Simulation summary

Task: estimate the PBE+D3(BJ) result for Bi<sub>2</sub>SSb<sub>2</sub>Se<sub>2</sub>Te<sub>3</sub> (Pm, #6).
Answer: excess enthalpy over a mechanical mixture of Pm Bi<sub>2</sub>Sb<sub>2</sub>STe<sub>5</sub> and Pm Bi<sub>2</sub>Sb<sub>2</sub>SSe<sub>5</sub> 5.055 meV/atom